Calculations on the phosphorus 2p3/2 core state in ordered In0.875Ga0.125P [F-43m] with HSE06 hybrid DFT yield an EB referred to the valence-band maximum (VBM) of 127.77 eV.